crystal, symmetry, system, method, remark, result
O interstitial near the SiO₂/4H-SiC(112̄0) interface, -, "4H-SiC side of interface 2, 7.4 Å deep, C_1Si_1 in the 0 state, Si_4 in the -2 state", HISS, one site in one model; the same calculation in HSE06 missed its lab check, (0/-2) charge transition level above the VBM of 4H-SiC 3.00 eV
reaction Si2H6* → SiH3SiH2* + H* on Si-terminated PtSi(011) (axes b < a < c) precovered with 4.4 PF3 per nm², -, supercell area of 1.58 nm², harmonic transition-state theory on rev-vdW-DF2, "this method missed its lab check on clean surfaces' barriers; the layer rearranges into a lower form than its reference; the layer has a lower arrangement that the search missed; the barrier may be too high, as the path starts above the reactants' lowest state; counts from the reactant's rearranged layer; the top may be too high, as its layer is in a higher form than the reactant's; the search may have missed a lower arrangement of the layer", log10 of the rate constant of the forward reaction in s⁻¹ at 200 °C -2.7; log10 of the rate constant of the forward reaction in s⁻¹ at 300 °C -0.3; log10 of the rate constant of the forward reaction in s⁻¹ at 400 °C 1.4
cubic Y₂O₃, "Ia3̄, no. 206", "Ti at the Y position, 6-fold O-coordinated Y site, mean distance 2.28 Å, total magnetic moment 0 μB for q = +1 and 1 μB for q = 0", HISS, the host also self-traps holes; such values missed their lab check, photoluminescence linewidth at 0 K for recombination of a valence-band hole with the defect in charge state 0 0.67 eV
"step Si₂Cl₆* → SiCl₂SiCl₃* + Cl* on Cp-precovered NiSi(111) (Ni/Si termination, 1.9 Cp nm⁻²)", -, supercell area of 1.54 nm², harmonic transition-state theory on r2SCAN+rVV10//rev-vdW-DF2, "the same calculation in rev-vdW-DF2 missed its lab check on clean surfaces' barriers; may be too fast, as any rise to the separated fragments isn't counted", "log10 of the rate constant of the forward reaction in s⁻¹ at 200 °C 6.2; log10 of the rate constant of the forward reaction in s⁻¹ at 300 °C 7.2; log10 of the rate constant of the forward reaction in s⁻¹ at 400 °C 8.0; log10 of the reactive sticking probability at 300 °C, assuming no blocking by the layer -4.1"
β-Si₃N₄(0001) surface terminated with 6.0 NH₂ and 6.0 NH per nm², -, "band of the symmetric Mo-Cl stretch of Cl bonded to Mo (one mode per cell) at the reacting site after the step N-H* + MoCl5 → N-MoCl4* + HCl, 1.5 nm² surface cell", rev-vdW-DF2, "not checked against measurements; other bonds also changed, which the equation doesn't show; the product may have lower forms; less sure, as it couples to atoms that were held", surface-normal component of the infrared intensity per cell 8.6 km/mol
"hydroxylated HfO₂(1̄11) of the monoclinic phase, with 2.3 terminal and 2.3 bridging OH groups per nm²", -, "reaction OH* + HCOOH → O2CH* + H2O (surface group's replacement), cell area 1.31 nm²", rev-vdW-DF2//r2SCAN+rVV10, not checked against measurements; no saddle was found, "overall barrier for reaction and desorption, taken as the largest uphill energy difference from any earlier to any later state 0.95 eV"
"hydroxylated α-cristobalite SiO₂(101) (single silanols, 4.9 OH/nm²)", -, "band of the bend of OH bonded to Si (mixed with the Si-O stretch of OH bonded to Si; motion of the slab's own bonds; the lower in wavenumber of 2 such; one mode per cell) at the reacting site before the step O-SiMe3* + Si2Cl6 → O-Si(SiCl3)Cl2* + SiMe3Cl (earlier: SiMe3(NMe2) binds at O-H and loses NMe2 as HNMe2; SiCl3 = trichlorosilyl), 1.6 nm² surface cell", rev-vdW-DF2, not checked against measurements, surface-normal component of the infrared intensity per cell 2.0 km/mol
F_O defect in a-Ga-Zn-O (Ga/Zn = 5/1), -, "O site with O–Ga bonds of 1.82, 1.84 and 1.95 Å before defect formation, εF at the CBM, μ = ½E(F₂) and ½E(O₂)", hybrid DFT (HSE06), a learned potential made the glass; not checked against measurements; one site in one model; may include the glass's own relaxation; includes a lasting rearrangement of the glass, formation energy at charge +1 -0.32 eV
gaseous GaCl(NEt2), -, name: chloro(diethylamido)gallium, binary-encounter-Bethe (BEB) theory on Hartree-Fock orbitals with an ωB97M-V threshold, this method missed its lab check, peak total electron-impact ionisation cross-section 18.6 Å²
reaction MoCp(CO)2(NO)* → Mo(cyclo[CCHCHCHCH])(CO)2(NO)* + H* on Mo(321) precovered with 10.8 H per nm², -, supercell area of 1.67 nm², harmonic transition-state theory on optB88-vdW//rev-vdW-DF2, "the same calculation in rev-vdW-DF2 missed its lab check on clean surfaces' barriers; may be too fast, as any rise to the separated fragments isn't counted", "log10 of the reactive sticking probability at 300 °C, assuming no blocking by the layer 0.0"
glassy Na₂Si₂O₅, -, "one H2O molecule, most stable site in a single supercell, center 2.34 Å from the nearest unperturbed host atom, shortest guest–host distance d(H–O) = 1.58 Å", r2SCAN on r2SCAN+rVV10 geometries, "not checked against measurements; a learned potential made the glass; for the intact gas, which may also react with the glass", "gas insertion energy E_ins (w.r.t. the free gas, negative for binding) -1.14 eV"
Ga1 P1, "F4̄3m, no. 216", "Cu interstitial at the (111) coherent twin boundary, rotation-type twin boundary, +1 charge state, with respect to its preferred bulk site on the energetically favored side of the polar interface", r2SCAN (VASP), not checked against measurements; uncertain by about 0.005 eV from the potential step across the fault, "segregation energy at a site with 3 phosphorus and 3 gallium neighbours, 0.0 Å from the fault centre 0.158 eV; site energy E_site for a position adjacent to 3 P and 3 Ga, offset 1.2 Å from the middle of the fault toward the cation-polar face 0.058 eV; site energy E_site for a position adjacent to 4 Ga and 6 P, offset 2.8 Å from the middle of the fault toward the cation-polar face 0.464 eV; defect site energy at a distance of 2.8 Å from the central plane of the fault in the anion-face direction (coordination: 4 P) -0.017 eV; relative defect energy ΔE at a site neighbouring 4 P, 3.6 Å from the fault mid-plane on the cation-face side -0.013 eV; E_site (3.6 Å from the fault midplane toward the anion face, neighbors: 4 Ga + 6 P) 0.471 eV"
amorphous ternary oxide containing indium and gallium in a mole ratio of 3 to 1, -, "O atom (bonded to 4 In; 3.44 Å from the defect) at an O vacancy (charge 0; the missing O was bonded to 4 In; nearest metals In at 1.7 Å, In at 2.3 Å, In at 2.6 Å, In at 2.7 Å and Ga at 2.9 Å)", HSE06 on r2SCAN geometries, such values missed their lab check; a learned potential made the glass; it may ionize in a larger cell, oxygen-17 quadrupolar coupling C_Q -3.21 MHz
4H-SiC, "P6₃mc, no. 186", "pair made of a C interstitial and Sc at the Si position, 4H polytype, charge -2, spin 1/2, on the quasi-cubic site of Si, about Cs symmetry, nucleus: Sc with 5 C at 2.09 to 2.17 Å, part of the defect, 2.09 Å from the atom with the most spin", hybrid DFT (HSE06), transition-metal guests' couplings missed their lab check, ⁴⁵Sc hyperfine tensor eigenvalue closest to zero 22.7 MHz; middle-magnitude principal ⁴⁵Sc HFCC -26.4 MHz; largest-magnitude principal value of the ⁴⁵Sc hyperfine tensor -45.7 MHz; ⁴⁵Sc contact hyperfine coupling due to core spin polarization -19.6 MHz
pristine MgO(100), -, "ordered monolayer of the phosphonic acid C4H11O3P (R-PO(OH)2 → RPO3H* + H*, R = butyl, H* on a surface anion), Γ = 4.55 molecules nm⁻², 2/cell", BEEF-vdW on rev-vdW-DF2 geometries, "not checked against measurements; protons moved, so the layer isn't quite the equation's product; the molecules pull a cation off the surface, and may etch it", grafting energy per molecule from the vapour onto the ungrafted surface (favourable when negative) -2.38 eV
"H-adsorbed InP(110) (θ = 12.2 H/nm², initially adsorbate-free surface)", -, "reaction 1/2 H2(g) → H(surface), 1.47 nm² supercell", rev-vdW-DF2//r2SCAN+rVV10, "r2SCAN+rVV10 missed its lab check on metals; a rebuilt layer, which a real surface needn't reach", "coverage-averaged reaction energy, 10.9 nm⁻² → this coverage 0.41 eV"
Ga1 In1 O4 Zn1, "P2/m, no. 10", "pair made of a Zn-on-Ga antisite and Hf at the In position, Ga and Zn ordered in rows, charge +1, spin 1/2, on the In site with 6 O at a mean 2.19 Å, about Cs symmetry, nucleus: Ga with 5 O at 1.88 to 1.99 Å, 1.94 Å from the atom with the most spin", hybrid DFT (HSE06), the isotropic part lacks core polarization, smallest-magnitude principal value of the ⁶⁹Ga hyperfine tensor -65.2 MHz; intermediate-magnitude principal value of the ⁶⁹Ga hyperfine tensor -67.6 MHz; ⁶⁹Ga A-tensor eigenvalue of largest magnitude -69.4 MHz
wet-chemical oxidation of the Si-H bond in Si(OH)₃-H with an aqueous H₂SO₅ solution, -, "stepwise oxidation mechanism, with 3 additional explicit waters, etchant as a preformed complex at 1 M", ωB97M-V/SMD//B3LYP-D4, this method missed its lab check; the change with temperature is unreliable, Gibbs energy of activation at 80 °C taken as the largest increase from the reactants or any preceding minimum 110.3 kJ mol⁻¹; per-bond log10 TST rate (rate in s⁻¹) for 1 M preassociated etchant at T = 80 °C -3.4; Gibbs energy of activation at 130 °C taken as the largest increase from the reactants or any preceding minimum 119.6 kJ mol⁻¹; per-bond log10 TST rate (rate in s⁻¹) for 1 M preassociated etchant at T = 130 °C -2.6
Fe_3/RuAl(110) (clean surface), -, "putative global minimum, unreacted with the surface", DFT (PBEsol), the same calculation in r2SCAN+rVV10 missed its lab check, "energy gain per atom on clustering of isolated adatoms (positive if clustering is favorable) 0.07 eV; reaction energy for cluster(N) → cluster(N−1) + isolated adatom, all adsorbed 0.15 eV; energy per atom above the bulk-metal reference 0.85 eV; E_bind per atom, free-atom reference (positive = stable) 4.81 eV"
180° wall with an (010) wall plane in the polar o-phase (Pca2_1) of Hf₀.₉₂₉Si₀.₀₇₁O₂, -, "inverted tetragonal order, polar layers lined up across the wall, wall region of Pbca type, single disorder realization, 168 sites", PBEsol on r2SCAN+rVV10 geometries, not checked against measurements, domain-wall energy 7 mJ/m²
amorphous InGaZnO_x (In/Ga/Zn molar ratio 4/2/3), -, "In atom (neighbours O at 2.07, 2.12, 2.19, 2.26 and 2.37 Å; H at 2.06 Å; nearest metal Ga at 3.16 Å; 2.06 Å from the defect) at an O vacancy with one H 2.8 Å away (charge 0; as H on metal; the missing O was bonded to 2 In and 1 Ga; the metals nearest to the vacant site are Ga at 1.8 Å, Ga at 2.3 Å, In at 2.4 Å, Zn at 2.5 Å and In at 2.9 Å)", DFT (r2SCAN), a learned potential made the glass; it may ionize in a larger cell; this form is never the stable one in HSE06, s-like net spin within the atom's PAW radius 0.004 electrons; α minus β p-electron population in the atom's PAW sphere 0.007 electrons; d-orbital spin population in the atom's PAW sphere 0.005 electrons
beta-Ga2O3, C2/m, "Na on Ga's site, on the Ga site with 6 O neighbours at a mean 2.00 Å, net spin 2 μB at charge +2 and 1 μB at charge +1", HISS, "such barriers missed their lab check, and real ones can be far lower", Marcus barrier for conduction-band electron capture by the +2 charge state 1.71 eV
tetragonal SrTiO₃, "I4/mcm, no. 140", "vanadium at the Ti position, charge 0, spin 1/2, about C1 symmetry, nucleus: O with 1 Ti at 1.89 Å, 1 V at 2.02 Å and 2 Sr at 2.69 to 2.70 Å, 2.02 Å from the atom with the most spin", hybrid DFT (HSE06), some of the distortion may be the host's own, smallest-magnitude principal value of the ¹⁷O hyperfine tensor 0.82 MHz; intermediate-magnitude principal value of the ¹⁷O hyperfine tensor 2.09 MHz; ¹⁷O HFC principal value Aii (greatest in magnitude) 2.13 MHz; A_iso^core(¹⁷O) -1.71 MHz
In vacancy near the interface of pseudomorphic In₀.₅Ga₀.₅As on InP(001), -, "2.2-Å depth into In₀.₅Ga₀.₅As relative to interface 1, bonded to 4 As atoms", hybrid DFT (HSE06), one site in one model; the defect moves or rebonds away from this site, "net spin magnetic moment in charge state +1 0.00 μB; shortest As···As separation across the vacancy, charge state +1 2.47 Å"